Mg4S3Te in Cm was studied in GGA-PBEsol, where its electron band mass equals 0.25 m0.

Mg6SSe4Te in C2/m was studied in GGA-PBEsol (remark: doubtful), where its electron band mass equals 0.28 m0.

Within mBEEF, Cl6Cu2Te in R-3 (remark: doubtful) is found to have an electron band mass of 1.06 m0.

Within r²SCAN, Cs2I4Te in I4/mmm is found to have an electron band mass of 0.59 m0.

Be2Si2As3P in C2 was studied in LDA, where its electron band mass equals 0.35 m0.

Within LDA, AuTlBr4 in C2/m is found to have an electron band mass of 0.65 m0.

Within HSE06, Cr2O8Rb2Sr in R-3m is found to have an electron band mass of 2.58 m0.

Al2Ba2Ga2S3Se5 in P1 was studied in r²SCAN, where its electron band mass equals 0.36 m0.